Simulation summary

## cleavage of the CCl₂–F bond in gas-phase CFCl₂
r2SCAN-D4//ωB97X-D3(BJ) results
remark: not checked against measurements
bond dissociation energy at 0 K: 4.40 eV

## bare Cu2O(111), ordered monolayer of the carboxylic acid C19H38O2 (R-COOH → RCOO* + H*, R = octadecyl, H* on a surface anion), 4.84 molecules per nm², 3 per cell
rev-vdW-DF2 results
remark: this kind of calculation missed its lab check; such changes were mostly too negative; a non-stoichiometric surface may be more stable; not every molecule is bonded to the surface; protons moved, so the layer isn't quite the equation's product; includes a rearrangement of the surface
change in work function on coating (the step in the vacuum level, with no band bending): -1.56 eV

## β-Si3N4(0001) with 6.0 F and 6.0 NH per nm², O atom (in C4H12HfO4; bonded to C and Hf; accepting an H bond from N) of reacted Hf(OMe)4 (turned into C4H12FHfO4 (with F from the slab, on Si)), coverage 0.67 per nm²
PBEsol ΔSCF on r2SCAN+rVV10 geometries results
remark: its lab check passed, but had no case like this; other products may be lower
core-level O 1s binding energy (from the vacuum level of the adsorbate-free surface, calibrated to one measured line): 536.65 eV

## pristine Cu(111), reaction [C4H9S]* + Ru(dmbd)(CO)3 → [C4H9S]Ru(dmbd)(CO)2* + CO (Ru(dmbd)(CO)3 = tricarbonyl(2,3-dimethylbutadiene)ruthenium) at a full inhibitor layer of butanethiol (bound by BuSH → C4H9S* + ½ H2; 6.1 per nm²), lateral cell area: 1.48 nm²
rev-vdW-DF2//r2SCAN+rVV10 results
remark: not checked against measurements; from a constrained structure, not a true saddle
transition-state energy (relative to the separated reactants): 7.34 eV
activation barrier (from the adsorbed state): 7.72 eV